Computed values

tetragonal tungsten silicide (No. 139), random substitution of silicon by phosphorus, c = 12.2/100 per lattice site, or 18% relative to Si sites only | r2SCAN on PBEsol geometries | rough share of the projected density of states at the Fermi level (on W): 68 % | rough share of the projected density of states at the Fermi level (on Si): 23 % | rough share of the projected density of states at the Fermi level (on P): 9 %
CuAl (C2/m), randomly placed Al vacancies, 3.0 per 100 lattice sites, or 6% of the Al sites | r2SCAN on PBEsol geometries | rough share of the projected density of states at the Fermi level (on Al): 25 % | rough share of the projected density of states at the Fermi level (on Cu): 75 %
Ti (P63/mmc), randomly placed Si atoms on Ti sites, 6.2 per 100 lattice sites | r2SCAN on PBEsol geometries | rough share of the projected density of states at the Fermi level (on Ti): 99 % | rough share of the projected density of states at the Fermi level (on Si): 1 %
orthorhombic dinickel silicide (No. 62), random substitution of nickel by silicon, c = 6.2/100 per lattice site, or 9% relative to Ni sites only | r2SCAN on PBEsol geometries | rough share of the projected density of states at the Fermi level (on Si): 10 % | rough share of the projected density of states at the Fermi level (on Ni): 90 %
cubic rhodium aluminide (No. 221), random vacancies on the Al sublattice, c = 2.8/100 per lattice site, or 6% relative to Al sites only | r2SCAN on PBEsol geometries | rough share of the projected density of states at the Fermi level (on Rh): 96 % | rough share of the projected density of states at the Fermi level (on Al): 4 %
Al3Ti (I4/mmm), randomly placed interstitial O atoms, D022 structure, 6.2 per 100 lattice sites | r2SCAN on PBEsol geometries | rough share of the projected density of states at the Fermi level (on Ti): 85 % | rough share of the projected density of states at the Fermi level (on Al): 12 % | rough share of the projected density of states at the Fermi level (on O): 3 %
cubic cobalt disilicide (No. 225), random vacancies on the Si sublattice, c = 12.1/100 per lattice site, or 18% relative to Si sites only | r2SCAN on PBEsol geometries (remark: the lattice partly rebuilt itself on relaxing; a cell changed shape, which a film might not allow; not fully relaxed) | rough share of the projected density of states at the Fermi level (on Co): 85 % | rough share of the projected density of states at the Fermi level (on Si): 15 %
NiSi2 (Fm-3m), randomly placed interstitial N atoms, 12.1 per 100 lattice sites | r2SCAN on PBEsol geometries (remark: not fully relaxed) | rough share of the projected density of states at the Fermi level (on Ni): 64 % | rough share of the projected density of states at the Fermi level (on Si): 30 % | rough share of the projected density of states at the Fermi level (on N): 6 %
cubic wolfram (No. 229), random substitution of tungsten by silicon, c = 3.0/100 per lattice site | r2SCAN on PBEsol geometries | rough share of the projected density of states at the Fermi level (on W): 100 % | rough share of the projected density of states at the Fermi level (on Si): 0.0 %
cubic nickel monoaluminide (No. 221), random vacancies on the Ni sublattice, c = 6.1/100 per lattice site, or 12% relative to Ni sites only | r2SCAN on PBEsol geometries | rough share of the projected density of states at the Fermi level (on Ni): 90 % | rough share of the projected density of states at the Fermi level (on Al): 10 %
orthorhombic Rh2 Si1 (No. 62), random vacancies on the Rh sublattice, c = 6.2/100 per lattice site, or 9% relative to Rh sites only | r2SCAN on PBEsol geometries (remark: the perfect host distorts too) | rough share of the projected density of states at the Fermi level (on Si): 3 % | rough share of the projected density of states at the Fermi level (on Rh): 97 %
cubic scandium trialuminide (No. 221), O atoms randomly occupying interstitial sites, c = 2.9/100 per lattice site | r2SCAN on PBEsol geometries | rough share of the projected density of states at the Fermi level (on Sc): 69 % | rough share of the projected density of states at the Fermi level (on Al): 29 % | rough share of the projected density of states at the Fermi level (on O): 1 %
CoSi (P213), randomly placed Si atoms on Co sites, 12.0 per 100 lattice sites, or 24% of the Co sites | r2SCAN on PBEsol geometries (remark: the lattice partly rebuilt itself on relaxing; a cell changed shape, which a film might not allow; not fully relaxed) | rough share of the projected density of states at the Fermi level (on Co): 85 % | rough share of the projected density of states at the Fermi level (on Si): 15 %
amorphous solid PtAl, structure obtained by quenching the liquid | r2SCAN on PBEsol geometries (remark: a learned potential made the glass) | rough share of the projected density of states at the Fermi level (on Pt): 86 % | rough share of the projected density of states at the Fermi level (on Al): 14 %
orthorhombic titanium disilicide (No. 70), random substitution of silicon by boron, c = 2.9/100 per lattice site, or 4% relative to Si sites only | r2SCAN on PBEsol geometries | rough share of the projected density of states at the Fermi level (on Ti): 82 % | rough share of the projected density of states at the Fermi level (on Si): 17 % | rough share of the projected density of states at the Fermi level (on B): 1 %
hexagonal cobalt metal (No. 194), random substitution of cobalt by silicon, 3.1 per 100 host sites, ferromagnetic initial configuration | DFT-PBEsol | rough share of the projected density of states at the Fermi level (on Co): 100 % | rough share of the projected density of states at the Fermi level (on Si): 0.0 %